{"formula": "Ru2B3", "sg": "P63/mmc", "xc": "DFT (r2SCAN)", "plasma energy [eV]": 4.9, "root mean square Fermi speed [×10⁶ m/s]": 0.68, "coupling weighted logarithmic mean phonon energy [meV]": 36, "coupling weighted root mean square phonon energy [meV]": 48, "lambda times mean square phonon energy [meV²]": 300, "phonon energy below which half of lambda lies [meV]": 32}
{"formula": "AlB2-type hafnium diboride", "sg": "#191", "xc": "PBEsol+SOC", "plasma energy [eV]": 4.5, "root mean square Fermi speed [×10⁶ m/s]": 0.93, "coupling weighted logarithmic mean phonon energy [meV]": 40, "coupling weighted root mean square phonon energy [meV]": 57, "lambda times mean square phonon energy [meV²]": 410, "phonon energy below which half of lambda lies [meV]": 25}
{"formula": "SrIrGa6 intermetallic", "sg": "#123", "xc": "DFT (r2SCAN)", "plasma energy [eV]": 5.2, "root mean square Fermi speed [×10⁶ m/s]": 0.80, "states of both spins at Fermi level [per eV per atom]": 0.32, "electron phonon coupling lambda": 0.53, "transport electron phonon coupling": 0.53, "phonon energy below which half of the transport coupling lies [meV]": 13}
{"formula": "Nb2CTeS", "sg": "#156", "xc": "PBEsol+SOC", "plasma energy [eV]": 1.5, "root mean square Fermi speed [×10⁶ m/s]": 0.31, "states of both spins at Fermi level [per eV per atom]": 0.16, "electron phonon coupling lambda": 0.21, "transport electron phonon coupling": 0.22, "phonon energy below which half of the transport coupling lies [meV]": 20}
{"formula": "Mg2PtAg intermetallic", "sg": "#225", "xc": "PBEsol+SOC", "plasma energy [eV]": 7.3, "root mean square Fermi speed [×10⁶ m/s]": 1.02, "states of both spins at Fermi level [per eV per atom]": 0.32, "electron phonon coupling lambda": 0.26, "transport electron phonon coupling": 0.26, "phonon energy below which half of the transport coupling lies [meV]": 9.2}
{"formula": "Ti5Ge4", "sg": "Pnma", "xc": "DFT-PBEsol", "plasma energy [eV]": 1.6, "root mean square Fermi speed [×10⁶ m/s]": 0.17, "coupling weighted logarithmic mean phonon energy [meV]": 22, "coupling weighted root mean square phonon energy [meV]": 26, "lambda times mean square phonon energy [meV²]": 170, "phonon energy below which half of lambda lies [meV]": 23}
{"formula": "barium iridium gallium arsenide (BaIr2GaAs)", "sg": "#107", "xc": "PBEsol+SOC", "plasma energy (a) [eV]": 2.6, "plasma energy (c) [eV]": 3.7}
{"formula": "zirconium palladium nitride (Zr4Pd2N)", "sg": "#227", "xc": "DFT (r2SCAN)", "plasma energy [eV]": 2.1, "root mean square Fermi speed [×10⁶ m/s]": 0.21, "states of both spins at Fermi level [per eV per atom]": 0.63, "electron phonon coupling lambda": 0.55, "transport electron phonon coupling": 0.55, "phonon energy below which half of the transport coupling lies [meV]": 12}
{"formula": "hafnium palladium arsenide (HfPdAs)", "sg": "#189", "xc": "PBEsol+SOC", "plasma energy (a) [eV]": 2.5, "plasma energy (c) [eV]": 3.1}
{"formula": "Ag4Zn5 intermetallic", "sg": "#139", "xc": "DFT (r2SCAN)", "plasma energy (a) [eV]": 8.9, "plasma energy (c) [eV]": 9.0}
{"formula": "tantalum antimonide (Ta5Sb4)", "sg": "#87", "xc": "DFT (r2SCAN)", "plasma energy (a) [eV]": 2.8, "plasma energy (c) [eV]": 3.2}
{"formula": "palladium chromium oxide (PdCrO2)", "sg": "#166", "xc": "DFT-PBEsol", "plasma energy (carriers by spin, each) [eV]": 2.4, "states at Fermi level (carriers by spin, each) [per eV per atom]": 0.071, "electron phonon coupling lambda (carriers by spin, each)": 0.068, "transport electron phonon coupling (carriers by spin, each)": 0.073}
{"formula": "Sr2MgZn7 intermetallic", "sg": "#115", "xc": "DFT (r2SCAN)", "plasma energy (a) [eV]": 6.2, "plasma energy (c) [eV]": 5.1}
{"formula": "YNi2Cu3", "sg": "P6/mmm", "xc": "DFT (r2SCAN)", "plasma energy [eV]": 4.1, "root mean square Fermi speed [×10⁶ m/s]": 0.54, "coupling weighted logarithmic mean phonon energy [meV]": 16, "coupling weighted root mean square phonon energy [meV]": 18, "lambda times mean square phonon energy [meV²]": 48, "phonon energy below which half of lambda lies [meV]": 16}
{"formula": "holmium copper antimonide (HoCuSb2)", "sg": "#129", "xc": "DFT (r2SCAN)", "plasma energy (a) [eV]": 6.1, "plasma energy (c) [eV]": 2.4}
{"formula": "Nb2Ni intermetallic", "sg": "#140", "xc": "DFT (r2SCAN)", "plasma energy [eV]": 3.9, "root mean square Fermi speed [×10⁶ m/s]": 0.28, "coupling weighted logarithmic mean phonon energy [meV]": 17, "coupling weighted root mean square phonon energy [meV]": 20, "lambda times mean square phonon energy [meV²]": 290, "phonon energy below which half of lambda lies [meV]": 18}
{"formula": "Mg2AgAu4Zn", "sg": "P4/mmm", "xc": "PBEsol+SOC", "plasma energy (a) [eV]": 7.9, "plasma energy (c) [eV]": 7.5}
{"formula": "SrAuIn2Ge", "sg": "I4mm", "xc": "DFT (r2SCAN)", "plasma energy [eV]": 4.4, "root mean square Fermi speed [×10⁶ m/s]": 0.93, "states of both spins at Fermi level [per eV per atom]": 0.21, "electron phonon coupling lambda": 0.32, "transport electron phonon coupling": 0.31, "phonon energy below which half of the transport coupling lies [meV]": 8.5}
{"formula": "L12 TaRh3", "sg": "Pm-3m", "xc": "DFT (r2SCAN)", "plasma energy [eV]": 5.6, "root mean square Fermi speed [×10⁶ m/s]": 0.62, "coupling weighted logarithmic mean phonon energy [meV]": 21, "coupling weighted root mean square phonon energy [meV]": 22, "lambda times mean square phonon energy [meV²]": 110, "phonon energy below which half of lambda lies [meV]": 22}
{"formula": "CoGa2Al6 intermetallic", "sg": "#189", "xc": "DFT (r2SCAN)", "plasma energy (a) [eV]": 4.9, "plasma energy (c) [eV]": 8.8}
{"formula": "beta-elemental tin", "xc": "PBEsol+SOC", "plasma energy [eV]": 9.0, "root mean square Fermi speed [×10⁶ m/s]": 1.34, "coupling weighted logarithmic mean phonon energy [meV]": 7.8, "coupling weighted root mean square phonon energy [meV]": 10, "lambda times mean square phonon energy [meV²]": 78, "phonon energy below which half of lambda lies [meV]": 8.6}
{"formula": "Li2AgSn", "sg": "F-43m", "xc": "PBEsol+SOC", "plasma energy [eV]": 6.5, "root mean square Fermi speed [×10⁶ m/s]": 1.02, "coupling weighted logarithmic mean phonon energy [meV]": 13, "coupling weighted root mean square phonon energy [meV]": 22, "lambda times mean square phonon energy [meV²]": 160, "phonon energy below which half of lambda lies [meV]": 14}
{"formula": "NiAs-type scandium monotelluride", "xc": "DFT (r2SCAN)", "plasma energy (a) [eV]": 2.6, "plasma energy (c) [eV]": 3.9}
{"formula": "YV6Ge6", "sg": "P6/mmm", "xc": "DFT (r2SCAN)", "plasma energy [eV]": 2.4, "root mean square Fermi speed [×10⁶ m/s]": 0.35, "coupling weighted logarithmic mean phonon energy [meV]": 22, "coupling weighted root mean square phonon energy [meV]": 26, "lambda times mean square phonon energy [meV²]": 130, "phonon energy below which half of lambda lies [meV]": 24}